1. Nb6FeRh in Pm-3: PBEsol volume 16.2 Å³ per atom
2. Nb6MnMg in Pm-3, uniaxial strain ε = -1.6% along [111]: r2SCAN+SOC volume 17.1 Å³ per atom